Mg2In2Te5 (P-3m1) by r2SCAN meta-GGA → ρ 5.09 g/cc, energy relative to competing phases 32 meV per atom, crystal binding energy relative to isolated atoms 2.87 eV atom⁻¹
W2Ni21B6 (Fm-3m) by r2SCAN meta-GGA → ρ 9.86 g/cc, energy relative to competing phases -3 meV per atom, crystal binding energy relative to isolated atoms 5.42 eV atom⁻¹, electronic DOS g(EF) 0.53 per eV per atom
GaGeO3 (P-31m) by GGA-PBEsol → ρ 5.05 g/cc, energy relative to competing phases 44 meV per atom
GaAl(PO4)2 (P3221) by r2SCAN meta-GGA → ρ 3.09 g/cc, energy relative to competing phases 1 meV per atom, crystal binding energy relative to isolated atoms 5.56 eV atom⁻¹
BeCdSi2P4 (I-4) by r2SCAN meta-GGA → ρ 3.31 g/cc, energy relative to competing phases 48 meV per atom, crystal binding energy relative to isolated atoms 3.79 eV atom⁻¹
L10 TiGa, spin polarization neglected by r2SCAN meta-GGA → ρ 6.33 g/cc, crystal binding energy relative to isolated atoms 4.29 eV atom⁻¹, electronic DOS g(EF) 0.611 per eV per atom
Ga2GeS (Pna21) by r2SCAN meta-GGA → ρ 4.59 g/cc, energy relative to competing phases 18 meV per atom, crystal binding energy relative to isolated atoms 3.49 eV atom⁻¹
SmBiTe3 (R3m) by r2SCAN+rVV10 → ρ 6.99 g/cc, energy relative to competing phases 41 meV per atom
layered LiCrO2 (R-3m) by r2SCAN+U → ρ 4.33 g/cc, energy relative to competing phases -139 meV per atom
Ti4ZnN2 (P63/mmc) by r2SCAN meta-GGA → ρ 5.30 g/cc, energy relative to competing phases 52 meV per atom, crystal binding energy relative to isolated atoms 5.50 eV atom⁻¹, electronic DOS g(EF) 0.45 per eV per atom
Y4Mg3In (R-3m) by r2SCAN meta-GGA → ρ 4.14 g/cc, energy relative to competing phases -1 meV per atom, crystal binding energy relative to isolated atoms 3.27 eV atom⁻¹, electronic DOS g(EF) 0.92 per eV per atom
Ti4SnN3 (P63/mmc) by r2SCAN meta-GGA → ρ 6.19 g/cc, energy relative to competing phases 21 meV per atom, crystal binding energy relative to isolated atoms 6.09 eV atom⁻¹, electronic DOS g(EF) 0.50 per eV per atom
CdZnTe2 (I-42d), spin polarization neglected by r2SCAN meta-GGA → ρ 5.67 g/cc, crystal binding energy relative to isolated atoms 2.33 eV atom⁻¹
Mg3ZnS4 (P-43m) by r2SCAN meta-GGA → ρ 2.53 g/cc, energy relative to competing phases 35 meV per atom, crystal binding energy relative to isolated atoms 3.77 eV atom⁻¹
face-centered cubic thorium, spin polarization neglected by r2SCAN meta-GGA → ρ 12.04 g/cc, crystal binding energy relative to isolated atoms 5.94 eV atom⁻¹, electronic DOS g(EF) 1.155 per eV per atom [measured: Th (Fm-3m): cohesive energy 598 kJ/mol (0 K); Th (fcc, Fm-3m): density 11.5 g/cm³ (293 K)]
FeGe2 (I4/mcm) by r2SCAN meta-GGA → ρ 7.77 g/cc, energy relative to competing phases 127 meV per atom, crystal binding energy relative to isolated atoms 4.04 eV atom⁻¹, electronic DOS g(EF) 0.15 per eV per atom [measured: density 7.7 g/cm³ (tetragonal)]
Ta2NbC2 (R-3m) by r2SCAN meta-GGA → ρ 12.42 g/cc, energy relative to competing phases 11 meV per atom, crystal binding energy relative to isolated atoms 8.21 eV atom⁻¹, electronic DOS g(EF) 0.27 per eV per atom
AgAlSiSe4 (I-4) by r2SCAN+rVV10 → ρ 4.70 g/cc, energy relative to competing phases -2 meV per atom, crystal binding energy relative to isolated atoms 3.84 eV atom⁻¹
GaAl2Sb3 (Cc) by r2SCAN+rVV10 → ρ 4.68 g/cc, energy relative to competing phases 3 meV per atom, crystal binding energy relative to isolated atoms 3.38 eV atom⁻¹
Ba2Ni2Ga (P-3m1) by r2SCAN+rVV10 → ρ 5.42 g/cc, energy relative to competing phases 0 meV per atom, crystal binding energy relative to isolated atoms 3.70 eV atom⁻¹, electronic DOS g(EF) 0.68 per eV per atom
PtCr7N16 (Amm2) by r2SCAN meta-GGA → ρ 6.29 g/cc, energy relative to competing phases 418 meV per atom, crystal binding energy relative to isolated atoms 4.54 eV atom⁻¹, electronic DOS g(EF) 0.31 per eV per atom
Pd (palladium) (Im-3m), spin polarization neglected by r2SCAN meta-GGA → ρ 11.75 g/cc, crystal binding energy relative to isolated atoms 4.05 eV atom⁻¹, electronic DOS g(EF) 1.234 per eV per atom [measured: Pd (Fm-3m): cohesive energy 376.6 kJ/mol (bulk heat of sublimation); Pd (cubic, Fm-3m): density 12 g/cm³ (293 K)]
CaGeN (P-3m1) by r2SCAN meta-GGA → ρ 3.84 g/cc, energy relative to competing phases 51 meV per atom, crystal binding energy relative to isolated atoms 4.34 eV atom⁻¹, electronic DOS g(EF) 0.01 per eV per atom
Mg4Ir7Ge6 (Im-3m) by r2SCAN meta-GGA → ρ 11.77 g/cc, energy relative to competing phases -23 meV per atom, crystal binding energy relative to isolated atoms 5.18 eV atom⁻¹, electronic DOS g(EF) 0.40 per eV per atom
ZrRhZn (Cmcm) by r2SCAN meta-GGA → ρ 8.55 g/cc, energy relative to competing phases -40 meV per atom, crystal binding energy relative to isolated atoms 4.94 eV atom⁻¹, electronic DOS g(EF) 0.47 per eV per atom
Ba2BN2Br (R-3m) by r2SCAN+rVV10 → ρ 4.34 g/cc, energy relative to competing phases -25 meV per atom, crystal binding energy relative to isolated atoms 5.25 eV atom⁻¹
TiW8 (I4/mmm) by r2SCAN meta-GGA → ρ 17.70 g/cc, energy relative to competing phases 0 meV per atom, crystal binding energy relative to isolated atoms 7.68 eV atom⁻¹, electronic DOS g(EF) 0.30 per eV per atom
Ca6Co3RhO12 (R-3) by r2SCAN+U → ρ 4.64 g/cc, energy relative to competing phases 27 meV per atom
BaSr3Ti4O12 (P4/mmm) by r2SCAN+rVV10 → ρ 5.41 g/cc, energy relative to competing phases 3 meV per atom, crystal binding energy relative to isolated atoms 6.60 eV atom⁻¹
Y27SiN26 (Fm-3m) by r2SCANh → ρ 5.74 g/cc, energy relative to competing phases 86 meV per atom
TcAl2 (I4/mmm) by r2SCAN meta-GGA → ρ 5.88 g/cc, energy relative to competing phases 69 meV per atom, crystal binding energy relative to isolated atoms 4.94 eV atom⁻¹, electronic DOS g(EF) 0.66 per eV per atom
ZrAuCd (P63/mmc) by r2SCAN meta-GGA → ρ 11.17 g/cc, energy relative to competing phases -46 meV per atom, crystal binding energy relative to isolated atoms 3.87 eV atom⁻¹, electronic DOS g(EF) 0.49 per eV per atom